First-principles data

strontium hydride fluoride (SrHF) (P-62m)
functional: optB86b-vdW
magnetization M: 0.0 μ_B/atom

ZrNiSi (Pnma)
functional: r2SCAN meta-GGA
magnetization M: 0.0 μ_B/atom

Na4BaTe2 (P2_1/m)
functional: r²SCAN+rVV10
magnetization M: 0.0 μ_B/atom

NaAsS2 (P2_1)
functional: r2SCAN meta-GGA
magnetization M: 0.0 μ_B/atom

Li2LaAl4 (R-3m)
functional: r2SCAN meta-GGA
magnetization M: 0.0 μ_B/atom

PtSnS3 (Pnma)
functional: HSE06+D3
magnetization M: 0.0 μ_B/atom

Na2TlLuO4 (P2/c)
functional: r2SCAN meta-GGA
magnetization M: 0.0 μ_B/atom

Ti3Mo2Ga3H (P6_3/mcm)
functional: r2SCAN meta-GGA
magnetization M: 0.0 μ_B/atom

CsTlF2 (R-3m)
functional: r²SCAN+rVV10
magnetization M: 0.0 μ_B/atom

RhSiS (P2_1/c)
functional: r2SCAN meta-GGA
magnetization M: 0.0 μ_B/atom

AgAuBr4 (I4/mcm)
functional: r²SCAN+rVV10
magnetization M: 0.0 μ_B/atom

K3OCl (Pnma)
functional: r²SCAN+rVV10
magnetization M: 0.0 μ_B/atom

Na3PO2S2 (Cm)
functional: r²SCAN+rVV10
magnetization M: 0.0 μ_B/atom

CsSrAs (Pnma)
functional: r²SCAN+rVV10
magnetization M: 0.0 μ_B/atom

calcium diiodide (CaI2) (Pbca)
functional: r2SCAN meta-GGA
magnetization M: 0.0 μ_B/atom

BaBe2Cl6 (C2)
functional: r2SCAN meta-GGA
magnetization M: 0.0 μ_B/atom

K2NiH2 (Fdd2)
functional: r2SCAN meta-GGA
magnetization M: 0.0 μ_B/atom

Li2Sn2S3 (R-3m)
functional: HSE06 hybrid DFT
magnetization M: 0.0 μ_B/atom

Li15Cu8Si6 (P-3)
functional: BEEF-vdW
magnetization M: 0.0 μ_B/atom

SnTaS2 (R-3m)
functional: vdW-DF-cx
magnetization M: 0.0 μ_B/atom

Cs2Pt3Pb2 (R-3m)
functional: r2SCAN meta-GGA
magnetization M: 0.0 μ_B/atom

C11b HfPd2
functional: r2SCAN meta-GGA
magnetization M: 0.0 μ_B/atom

tetragonal sodium aluminium hydride
functional: HSE06 hybrid DFT
magnetization M: 0.0 μ_B/atom

Rh2Pd2Be3Al (P4/mmm)
functional: DFT (PBEsol)
magnetization M: 0.0 μ_B/atom